We ran DFT-r2SCAN on Mn3FeB16 in P2/m and found that its shear modulus is 253 GPa and its Young's modulus (Y) is 583 GPa. We ran r2SCAN+rVV10 on MgGe$_{2}$As$_{2}$ in I4$_{1}$/amd and found that its shear modulus is 26 GPa and its Young's modulus (Y) is 69 GPa. When SrYMgZr$_{2}$N$_{5}$ in P3m1 is calculated with DFT-r2SCAN, the shear modulus is 80 GPa and the Young's modulus (Y) is 206 GPa. When ZrMoN$_{2}$ in P6$_{3}$/mmc is calculated with DFT-r2SCAN, the shear modulus is 126 GPa and the Young's modulus (Y) is 330 GPa. We ran DFT-r2SCAN on W$_{2}$GeSi$_{3}$ in Pmma and found that its shear modulus is 195 GPa and its Young's modulus (Y) is 452 GPa. We ran r2SCAN+rVV10 on HgZnSe2 in R3m and found that its shear modulus is 19 GPa and its Young's modulus (Y) is 51 GPa. We ran DFT-r2SCAN on HfWO4 in P-1 (no spin) and found that its shear modulus is 100 GPa and its Young's modulus (Y) is 261 GPa. When cubic Rb$_{2}$TeI$_{6}$ is calculated with r2SCAN+rVV10, the shear modulus is 7 GPa and the Young's modulus (Y) is 18 GPa. When P$_{2}$O$_{5}$ in Pnma is calculated with r2SCAN+rVV10, the shear modulus is 30 GPa and the Young's modulus (Y) is 75 GPa. Experiment gives P2O5 (amorphous) a shear modulus of 12.1 GPa and a Young's modulus of 31.3 GPa (293 K). When Fe$_{3}$Al$_{2}$ in I4$_{1}$/amd is calculated with DFT-r2SCAN, the shear modulus is 56 GPa and the Young's modulus (Y) is 148 GPa. When Co$_{3}$Rh in Fm$\bar{3}$m is calculated with DFT-r2SCAN, the shear modulus is 65 GPa and the Young's modulus (Y) is 176 GPa. We ran r2SCAN+U on CdMn$_{3}$Ti$_{2}$O$_{8}$ in C222$_{1}$ and found that its shear modulus is 48 GPa and its Young's modulus (Y) is 130 GPa. We ran DFT-r2SCAN on Zr$_{3}$Fe$_{2}$CoO in Fd$\bar{3}$m and found that its shear modulus is 93 GPa and its Young's modulus (Y) is 234 GPa. When LaAl in Pm$\bar{3}$m is calculated with DFT-r2SCAN, the shear modulus is 32 GPa and the Young's modulus (Y) is 79 GPa. We ran DFT-r2SCAN on Mg4Hf2TaV2N9 in C2/m and found that its shear modulus is 168 GPa and its Young's modulus (Y) is 397 GPa. When Co12Rh3Pt in R3m is calculated with DFT-r2SCAN, the shear modulus is 80 GPa and the Young's modulus (Y) is 214 GPa. We ran r2SCAN+rVV10 on Y$_{2}$GeS in R$\bar{3}$m and found that its shear modulus is 49 GPa and its Young's modulus (Y) is 121 GPa. When Ti$_{4}$MoC$_{2}$N$_{3}$ in P6$_{3}$/mmc is calculated with DFT-r2SCAN, the shear modulus is 195 GPa and the Young's modulus (Y) is 482 GPa. We ran r2SCAN+U on In$_{2}$VO$_{5}$ in Pna2$_{1}$ and found that its shear modulus is 82 GPa and its Young's modulus (Y) is 213 GPa. We ran DFT-r2SCAN on HfNb$_{2}$Fe$_{6}$Sn$_{3}$ in Immm and found that its shear modulus is 83 GPa and its Young's modulus (Y) is 207 GPa. When double perovskite Sr$_{2}$ErRuO$_{6}$ is calculated with DFT-r2SCAN, the shear modulus is 76 GPa and the Young's modulus (Y) is 197 GPa. We ran r2SCAN+U on CuO in C2/c and found that its shear modulus is 57 GPa and its Young's modulus (Y) is 149 GPa. We ran DFT-r2SCAN on Ba$_{4}$Gd$_{3}$Y$_{5}$O$_{15}$ in Pm and found that its shear modulus is 56 GPa and its Young's modulus (Y) is 145 GPa. When Y2Fe14Co3 in R-3m is calculated with DFT-r2SCAN, the shear modulus is 67 GPa and the Young's modulus (Y) is 175 GPa.